Simulation summary

r²SCAN predicts that TaReSi (P-62m) has a cell volume per atom of 14.7 Å^3/atom.
PBE predicts that cubic ReWO6 (Fm-3m) has a cell volume per atom of 13.7 Å^3/atom.